First-principles data

compound; system; theory; remark; core-level As 3d5/2 binding energy (from the vacuum level, calibrated to one measured line) [eV]
bare GaAs(110); "surface As atom (bonded to 3 Ga; level with the surface's top heavy atom; one of 6 alike)"; HSE06 ΔSCF on r²SCAN+rVV10 geometries; its calibration, in a metal, may not carry over; 45.52